Computed values

| Compound | Symmetry | Theory | Remark | Magnetic moment per atom [μB per atom] |
|---|---|---|---|---|
| MnVO₃(PO₄) | #1 | r2SCAN+U | - | 0.00 |
| CaIrSi₃ | #107 | PBE | - | 0.00 |
| Cs2TiI2Br4 | I4/mmm | r2SCAN+rVV10 | - | 0.00 |
| GeTe | Pnma | r2SCAN+D4 | - | 0.00 |
| Li₃InP₂ | #122 | r2SCAN | - | 0.00 |
| RbF3 | I4/mcm | PBE0 | - | 0.00 |
| Zr2Cl | R-3m | r2SCAN+rVV10 | - | 0.00 |
| BeH₂P₂O₅ | #199 | r2SCAN+rVV10 | - | 0.00 |
| Si3O4Br2Cl2 | I-4 | r2SCAN | - | 0.00 |
| NaNb(BO₃)₂ | #163 | r2SCAN | - | 0.00 |
| LiBeAs | R3m | r2SCAN | - | 0.00 |
| KRuO₄ | #88 | r2SCAN+rVV10 | - | 0.00 |
| SrCaTiO₄ | #129 | r2SCAN | - | 0.00 |
| Mo₂Mn₄AlSi | #166 | r2SCAN | the magnetic order is undecided | 1.33 |
| ZrSiSb | #62 | r2SCAN | - | 0.00 |
| KBiS₂ | #227 | r2SCAN | - | 0.00 |
| K3As2F9 | R32 | r2SCAN+rVV10 | - | 0.00 |
| Li₂CdS₂ | #115 | HSEsol | - | 0.00 |
| LaCu₄Si₂ | #65 | r2SCAN | - | 0.00 |
| LaTeBr | #129 | r2SCAN+rVV10 | - | 0.00 |
| Sr₂BC₃N₃ | #6 | r2SCAN | - | 0.00 |
| MnFe₇N | #119 | r2SCAN | - | 2.45 |
| double perovskite Cs₂NaFeCl₆ | #225 | r2SCAN | - | 0.00 |
| Pb₂HgCrO₆ | #2 | r2SCAN | - | 0.00 |